Simulation summary

RPBE run on Pd-Au compound Pd3Au5 (Cmmm), (1 1 1) surface finished: specific surface energy = 0.9 J/m²
r2SCAN run on BiRu2O6 (bismuth ruthenium oxide) (P-31m), neutral oxygen vacancy (V_O) finished: total magnetic moment difference (cell with one vacancy minus perfect cell) = 0.00 μ_B
r2SCAN run on V8GaC4 (vanadium gallium carbide) (P6_3/mmc) finished: heat of formation = -0.6 eV per atom
r2SCAN run on La-Y-Ni compound La2YNi (Pnma) finished: heat of formation = -0.2 eV per atom
r2SCAN run on Y2V2O7 (yttrium vanadium oxide) (Fd-3m) finished: modulus of rigidity = 95 GPa, E = 247 GPa
r2SCAN run on CuSi2Sb3 (Cc) finished: total magnetic moment per atom = 0.0 μ_B/atom
r2SCAN run on CdSc2S4 thiospinel, neutral sulfur vacancy (V_S) finished: total magnetic moment difference (cell with one vacancy minus perfect cell) = 0.00 μ_B
PBEsol run on Ti2GaO (P63/mmc), (10-11) surface finished: specific surface energy = 1.5 J/m²
r2SCAN+rVV10 run on Ba2ZrN2 (barium zirconium nitride) (P-3m1) finished: total magnetic moment per atom = 0.0 μ_B/atom
r2SCAN run on cristobalite-type BAsO4 (I-4) finished: computed bandgap = 5.4 eV
r2SCAN run on Lu17Al6CrO36 (P1) finished: mass density = 8.54 g cm⁻³, E_hull (compound itself excluded from the hull) = 51 meV/atom, E_coh = 6.98 eV per atom
r2SCAN run on In2Ga4O9 (C2/m) finished: heat of formation = -2.0 eV per atom
band alignment (HSE06, as a correction to r2SCAN) run on Pb2P2O7 (P-1), (001) surface finished: ΔEc relative to GaN (HSE06) = 1.24 eV, hole barrier height Φh from GaN (HSE06) = 0.46 eV, HSE06 limiting barrier height from GaN at the most stable surface = 0.46 eV
r2SCAN run on Th-Rh-Zn compound ThRh3Zn2 (P-3m1) finished: mass density = 11.40 g cm⁻³, E_hull (compound itself excluded from the hull) = 39 meV/atom, E_coh = 4.86 eV per atom, DOS at EF = 0.23 per eV per atom
r2SCAN+rVV10 run on Fe-Pd compound Fe3Pd8 (C2/m) finished: site magnetic moment (max.) = 3.51 μ_B, saturation magnetization = 0.91 T, absolute spin polarisation at the Fermi level = 50 %, energy gain of the FM state over the most stable alternative spin configuration = 41 meV per magnetic atom
r2SCAN+rVV10 run on NaPb4Se5 (sodium lead selenide) (Immm), (1 0 5) surface finished: specific surface energy = 0.4 J/m²
HSE06+D3 run on CdZn4Se5 (I-4m2) finished: total magnetic moment per atom = 0.0 μ_B/atom
r2SCAN0 run on Y8OsSi7O28 (Cm) finished: volume per atom = 13 A^3/atom
r2SCAN+rVV10 run on SrNi2P2 (I4/mmm) finished: volume per atom = 17 A^3/atom
r2SCAN run on CuHg2GaS4 (copper mercury gallium sulfide) (Cm), (0 0 1) surface finished: specific surface energy = 0.3 J/m²
r2SCAN+rVV10 run on HoMoB4 (Pbam) finished: B0 = 229 GPa
r2SCAN+rVV10 run on SbSiTe3 (R-3) finished: exfoliation energy normalised by in-plane area = 17.1 meV/Å²
r2SCAN run on La-Co-Pb compound La6CoPb2 (Fm-3m), (1 1 1) surface finished: r²SCAN adsorption energy of H = -0.87 eV, r²SCAN adsorption energy of S = -3.32 eV, E_ads(H) − E_ads(S) (r2SCAN) = 2.45 eV
r2SCAN run on Zr-Zn-Ga compound Zr2Zn3Ga (Fmmm) finished: modulus of rigidity = 83 GPa, E = 201 GPa
r2SCAN disordered spins run on Mn-Fe-Al compound Mn4FeAl5 (P4/mmm), transition: Néel finished: T_N^MFA (disordered-spin method) = 1019 K
r2SCAN run on CaAu2Si (calcium gold silicide) (Pnma) finished: mean energy for a set of vacant lattice sites = 0.85 eV
r2SCAN+rVV10 run on Cs3Ag3Bi2 (R-3m) finished: total magnetic moment per atom = 0.0 μ_B/atom
HSE06 run on La2CoGaO6 (Pmma) finished: computed bandgap = 3.1 eV
r2SCANh run on CdZn11Mo12O48 (cadmium zinc molybdenum oxide) (C2) finished: volume per atom = 11 A^3/atom
r2SCAN+rVV10 run on Cu2CdGeS4 (I-42m) finished: modulus of rigidity = 29 GPa, E = 78 GPa
HSE06 run on aragonite-type SrCO3 finished: computed smallest direct gap = 6.47 eV, computed SOC-corrected band gap = 6.44 eV
r2SCAN+rVV10 run on In3AsTe3(5 1 1) slab (Cm) finished: specific surface energy = 0.5 J/m²